Formula & Space group & System & Method & Remark & Highest phonon wavenumber at q = 0 (without LO–TO splitting) [1/cm] \\
\hline
CaTiN2 & P4/nmm & - & PBEsol & without LO-TO splitting & 834 \\
FeRhCu4 & Amm2 & - & MACE-MPA-0 (machine-learned potential) & without LO-TO splitting & 231 \\
LiTiCu4 & F-43m & at the lattice parameters of LiZrCu4 & PBEsol & without LO-TO splitting & 335 \\
argon & P6_3/mmc & under 3 GPa pressure & PET-MAD-S 1.6+D3(BJ) (machine-learned potential) & without LO-TO splitting & 151 \\
CdLa3O & Pm-3m & -1% uniaxial deformation along [110] & PET-MAD-S 1.6 (machine-learned potential) & without LO-TO splitting & 327 \\
LaMoN2 & P4/mmm & - & PBEsol & without LO-TO splitting & 575 \\
NaAgF6 & R-3m & under 1.5 GPa pressure & PBEsol & without LO-TO splitting & 618 \\
NbRuAl2 & P4/mmm & - & PBEsol & without LO-TO splitting & 365 \\
NbPt2 & Immm & -1.6% biaxial strain in the (001) plane & SOGGA11 & without LO-TO splitting & 197 \\
Sc2CuPdAl2 & C2/m & - & r²SCAN & without LO-TO splitting & 422 \\
Hf3NbC2N2 & Cmmm & - & PBEsol & without LO-TO splitting & 686 \\
Ga7PAs6 & R3m & - & PBEsol & without LO-TO splitting & 359 \\
LaAuGa6 & P4/mmm & under 20 GPa pressure & PET-OMAD-S (machine-learned potential) & without LO-TO splitting & 332 \\
NiIr5 & P-6m2 & - & PET-OMat-S (machine-learned potential) & without LO-TO splitting & 244 \\
Ta2Al3Pb & Fmmm & - & PET-MAD-S 1.6 (machine-learned potential) & without LO-TO splitting & 334 \\
HfTi5W2Zn4 & I4/mmm & - & PBEsol & without LO-TO splitting & 282 \\
W3Cr5 & P4/mmm & - & HSE06 & without LO-TO splitting & 374 \\
HfZrZnIn & I4/mmm & under 10 GPa pressure & PBEsol & without LO-TO splitting & 231 \\
RuGe2 & C2/m & under 5 GPa pressure & PET-OMAD-S (machine-learned potential) & without LO-TO splitting & 349 \\
Zr2CoIr3In2 & C222 & - & PBEsol & without LO-TO splitting & 252 \\
HgPSeS2 & C2/m & - & PET-OMAD-S+D3(BJ) (machine-learned potential) & without LO-TO splitting & 561 \\
LaNiGe2Sn & I4mm & at the lattice parameters of LaPtGe2Sn & PBEsol & without LO-TO splitting & 207 \\
Ba3SrNb2O9 & P-3m1 & +1% uniaxial deformation along [11-20] & r²SCAN & without LO-TO splitting & 828 \\
TiGeO4 & I-4m2 & -2.4% biaxial strain parallel to (110) & rigid-ion Morse (force field) & without LO-TO splitting & 858 \\
RuCoNiAl3 & P4mm & - & PET-OMat-S (machine-learned potential) & without LO-TO splitting & 368 \\
RbNaZn2Bi2 & P-3m1 & - & PBEsol & without LO-TO splitting & 182 \\
Ba3Ti2Se6 & I4/mmm & at the lattice parameters of Ba3Ti2S6 & PBEsol & without LO-TO splitting & 350 \\
Ca2Pd4SiGeBi2 & Amm2 & - & SevenNet-0 (machine-learned potential) & without LO-TO splitting & 348 \\
Rh3Ir & Pm-3m & -1.5% uniaxial deformation along [001] & HSE06 & without LO-TO splitting & 247 \\
BaSrAsI & R3m & -1.6% biaxial strain parallel to (11-20) & HSE06 & without LO-TO splitting & 151 \\
BaCd2S3 & Immm & - & HSE06 & without LO-TO splitting & 260 \\
Ir5RhSi4 & C2/m & - & PBEsol & without LO-TO splitting & 465 \\